{"formula": "Ti₂Be intermetallic", "sg": "No. 140", "xc": "r²SCAN", "volume [A^3/atom]": 14.0}
{"formula": "Ta₂WZn intermetallic", "sg": "No. 225", "xc": "r²SCAN", "volume [A^3/atom]": 16.5}
{"formula": "Ti₂ZrLa₂SrNa₂O₁₁", "sg": "No. 100", "xc": "r²SCAN", "volume [A^3/atom]": 13.4}
{"formula": "vanadium aluminum carbide (V₅AlC₂)", "sg": "No. 71", "xc": "r²SCAN", "volume [A^3/atom]": 11.4}
{"formula": "ScHfIrZn intermetallic", "sg": "No. 216", "xc": "r²SCAN", "volume [A^3/atom]": 17.5}
{"formula": "Ti5SnN", "sg": "C2/m", "xc": "r²SCAN", "volume [A^3/atom]": 15.6}
{"formula": "LiTa6C6F2", "sg": "P-4m2", "xc": "GGA-PBEsol", "volume [A^3/atom]": 11.2}
{"formula": "CaErIr₂ intermetallic", "sg": "No. 123", "xc": "r²SCAN", "volume [A^3/atom]": 19.3}